DFT results

Formula & Space group & Functional & Onset of direct absorption at 1 per μm [eV] & Computed onset above band gap [eV] & Onset of direct absorption at 10 per μm [eV] & Direct absorption at 589 nm [per μm] & Efficiency of an ideal solar cell 0.5 μm thick by direct absorption [%] \\
\hline
C3H13Cl2N3OPt & P-1 & r2SCAN+rVV10 shifted to the HSE06 gap & 4.81 & 1.40 & 5.33 & 0.00 & 0.0 \\
K3YAs2O6 & P-3m1 & r2SCAN shifted to the HSE06 gap & 5.11 & 0.37 & 5.28 & 0.00 & 0.0 \\
Sr2NiF6 & P42/mnm & r2SCAN+U shifted to the HSE06 gap & 7.89 & 1.47 & 8.24 & 0.00 & 0.0 \\
BiZnInF6 & P312 & r2SCAN shifted to the HSE06 gap+SOC & 3.70 & 0.12 & 3.87 & 0.00 & 0.5 \\
TlUO3Cl & P21/m & r2SCAN+rVV10 shifted to the HSE06 gap & 3.57 & 0.11 & 4.07 & 0.00 & 1.0 \\
Li3Al3SiO8 & R-3m & r2SCAN shifted to the HSE06 gap & 8.47 & 0.22 & 8.81 & 0.00 & 0.0 \\
CmI2Br & C2/m & r2SCAN+rVV10 shifted to the HSE06 gap & 4.02 & 0.25 & 4.26 & 0.00 & 0.0 \\
KPbVO4 & Pnma & r2SCAN shifted to the HSE06 gap & 4.56 & 0.02 & 4.73 & 0.00 & 0.0 \\